DFT results

When a surface F atom (bonded to Al, and to Si of the adsorbate; 0.1 Å below the adsorbate-free surface's top heavy atom) beside reacted SiF4 (split into F3Si (on Al, F and O) and F (on Al)) on amorphous Al2O3 with 7.2 F per nm² (coverage 0.90 per nm²) is calculated with r²SCAN ΔSCF on r²SCAN+rVV10 geometries (remark: its lab check passed, but had no case like this; one small patch, and a learned potential made the glass; the surface is metastable, as it has a lower form; other products may be lower), the F 1s BE (vs. E_vac of the adsorbate-free surface, one-point calibration to experiment) is 693.20 eV.

We ran r²SCAN ΔSCF on r²SCAN+rVV10 geometries on a surface F atom (bonded to 3 La; 0.2 Å below the surface's top heavy atom; one of 10 alike) of fluorinated hexagonal La2O3(0001), with 15.0 F per nm² (remark: its lab check passed, but had no case like this; one of several forms of this termination; the surface is metastable, as it has a lower form; a little less sure, as it converged slowly) and found that its F 1s photoelectron peak position on a vacuum-referenced binding-energy scale calibrated with one experimental line is 690.09 eV.